Simulation summary

Q: What does HSE06+SOC give for trigonal TiMo₂Se₄S₂ [No. 156]?
A: The thermopower S (undoped, a direction, 300 K) is -38 μV K⁻¹, the thermopower S (undoped, a direction, 600 K) is -4 μV K⁻¹ and the thermopower S (undoped, a direction, 900 K) is 26 μV K⁻¹.

Q: What does r²SCAN give for rock-salt tin arsenide [No. 225]?
A: The per-axis rms displacement of Sn atoms from equilibrium at 298 K is 0.099 Å and the per-axis rms displacement of As atoms from equilibrium at 298 K is 0.090 Å.